Simulation summary

DFT (r2SCAN) gives wurtzite AlAs [No. 186] (at p = 4 GPa) a min. optical phonon freq. at Γ (imag. as negative) of 71.31 cm⁻¹, an average lattice thermal conductivity at room temperature of 87.35 W m⁻¹ K⁻¹, a phonon thermal conductivity perpendicular to the c-axis at room temperature of 87.73 W m⁻¹ K⁻¹, a c-axis lattice thermal conductivity at room temperature of 86.60 W m⁻¹ K⁻¹ and an isotopically pure lattice thermal conductivity κ_pure at room temperature, averaged over x, y and z of 87.35 W m⁻¹ K⁻¹. Experimentally, AlAs (F-43m) at ambient pressure has a thermal conductivity of 0.8 W/(cm K) (300 K) and a thermal conductivity of 0.91 W/(cm K).